Simulation summary

slab model of the orthorhombic Pca21 Hf0.5Zr0.5O2 (110) surface (free-standing, 3 cation layers), polar axis along c, alternating Hf and Zr planes, clean surfaces
functional: HSE06 on r2SCAN+rVV10 geometries
remark: not checked against measurements
E_rel of the parent crystal (reference: bulk monoclinic P21/c): 67.1 meV per cation

dissociation of SiIOC(CH3)(CHC(CH3)(O))* into acac* and SiI* on Si-terminated IrSi(011) (b < a < c setting), acac: acetylacetonate
functional: RPBE//rev-vdW-DF2
remark: a much lower path may exist
intrinsic activation energy of the surface step, from the adsorbed reactant: 1.04 eV

Co(CH2CHCH2)(CO)3(a) → Co(CO)3(a) + CH2CHCH2(a), CoSi(100), Co/Si termination
functional: rev-vdW-DF2
remark: this method puts whole depositions too far uphill
ΔE_rxn (species adsorbed separately): -1.66 eV

N-vacancy defect near the interface between Si4O5N2 and Si(001), d = 1.9 Å from interface 2 into a-Si4O5N2, local coordination 3 × Si
functional: HSE06
remark: one site in one model; shallow levels aren't counted; the defect moves or rebonds away from this site
Fermi-level-independent charge state within the band gap of Si: 1 e

Hf6NiSb2 (P-62m, hexagonal), cell and coordinates from the r²SCAN meta-GGA
functional: r2SCAN + Boltzmann transport with a constant relaxation time
remark: this method missed its lab check on Hall coefficients for a constant mean free path; so anisotropic that a polycrystal's value can lie far from the mean
weak-field ordinary Hall coefficient at 295 K with the magnetic field along the a axis: -1.81 ×10⁻¹⁰ m³/C
low-field ordinary Hall coeff. (295 K, B ∥ c, n-type negative): 46.3 ×10⁻¹⁰ m³/C
ordinary Hall coefficient R0 in the weak-field limit at 295 K, averaged over directions (negative for electron-like carriers): 14.2 ×10⁻¹⁰ m³/C

Ag–La pair (neutral atoms, isolated), putative electronic ground state
functional: scalar-relativistic r2SCAN
E_HOMO at R = 2.4 Å: -3.04 eV

homogeneous gas-phase protolytic reaction between AlH(CH3)2 and CH3OH producing Al(CH3O)(CH3)2 and H2
functional: PBE0-D3(BJ)//ωB97X-D3(BJ)
remark: the same calculation in ωB97M-V missed its lab check on activation energies
singlet TS enthalpy relative to isolated reactants (T = 298 K): -42.2 kJ mol⁻¹

InMe3 adsorbed on bare rutile SnO2(110), coverage 0.78 per nm², reacted: split into InC2H6 (on O) and CH3 (on O), 1 In-C bond opened
functional: r2SCAN+rVV10
remark: electrons probably enter the slab's conduction band, so it's sensitive to the cell and method
Bader net charge of the original adsorbate: 1.31 e
vacuum level shift ΔE_vac due to adsorption: -1.83 eV

Li2CdGe (Fm-3m), r2SCAN structure
functional: LAK + Boltzmann transport with a constant relaxation time
remark: the same calculation in r2SCAN missed its lab check on Hall coefficients for a constant mean free path; the lattice has imaginary phonons at 295 K in one or more functionals; the mean Hall coefficient's sign depends on the scattering that is assumed
ordinary RH at 295 K (low-field limit, negative if electron-like): -1.87 ×10⁻¹⁰ m³/C

Co (0001), bare, reaction Hf(NMe2)4 → C8H23HfN4* + H* (by C-H scission; Hf(NMe2)4 = tetrakis(dimethylamido)hafnium) at a full inhibitor layer of bis(dimethylamino)dimethylsilane (bound by SiMe2(NMe2)2 → SiC6H17N2* + ½ H2; 0.7 per nm²), 1.47 nm² slab cell, gas phase at 10 Pa
functional: transition-state theory on optB88-vdW//r2SCAN+rVV10
remark: not checked against measurements; with estimated vibrations
common logarithm of the forward reaction rate coefficient (per second, from the adsorbed state) at 250 °C: -1.2

wurtzite-type GaN with Sc substituting 33.3% of the cations in c-axis-oriented columns, mechanically free, Ga32Sc16N48 cell, homogeneous polarity inversion along the layered hexagonal pathway
functional: PBEsol
remark: not checked against measurements
ΔEsw (switching barrier): 192.1 meV per formula unit
energy offset of the reversed-polarization state from the starting state, without dopant migration: -0.1 meV per formula unit

hexagonal BN, hydrogen at an interstitial site, at the measured lattice, charge -1, atom: N with 3 B at 1.42 to 1.54 Å, 2.2 Å from the defect
functional: PBEsol ΔSCF on r2SCAN geometries
remark: such values missed their lab check
N 1s XPS chemical shift relative to the defect-free host: -1.88 eV